Computed values

We ran r2SCAN on an O atom (bonded to 1 In and 2 Ga; 3.81 Å from the defect) at an O vacancy holding one H (charge +1; as H on metal; the missing O was bonded to 3 Ga; nearest metals Ga at 1.8 Å, Ga at 1.9 Å, Ga at 2.2 Å, Ga at 3.6 Å and Ga at 3.8 Å) in amorphous ternary oxide containing indium and gallium in a mole ratio of 1 to 5 (remark: not checked against measurements; a learned potential made the glass; without the cell's charged background, about 0.2 eV higher per unit of positive charge; with the core hole its sign may differ) and found that its O 1s binding energy shift in the initial-state approximation, relative to the O mean in the pristine film is -0.47 eV and its O 1s BE shift (initial state only, same atom, defective minus pristine) is -0.10 eV.

When a Ga atom (bonded to 6 O at 1.89 to 2.11 Å) in amorphous ternary oxide containing gallium and zinc in a mole ratio of 5 to 1 (defect-free, quenched sample 5) is calculated with HSE06 on r2SCAN geometries (remark: such values missed their lab check; a learned potential made the glass), the ⁷¹Ga NMR quadrupolar coupling parameter C_Q is 18.0 MHz.

We ran r2SCAN+rVV10//rev-vdW-DF2 on atomic C adsorbed on Al-terminated γ-TiAl(110) precovered with 17.5 Al per nm² (1.37 nm² cell) (remark: the same calculation in rev-vdW-DF2 missed its lab check on clean surfaces; the slab's lower magnetic state isn't used) and found that its formation energy relative to CH4(g) and H2(g) is 2.48 eV and its ΔΔE_ads vs. clean surface (positive = weaker binding) is 1.14 eV.

We ran DD-PBE0 on HSE06 geometries on Al on Sn's site next to Al on Sn's site in rutile SnO2 (space group P42/mnm) (charge 0, spin 1, about C1 symmetry, nucleus: Al with 6 O at 1.84 to 2.12 Å, part of the defect, 2.12 Å from the atom with the most spin) and found that its net spin within the atom's Voronoi cell is -0.013 electrons.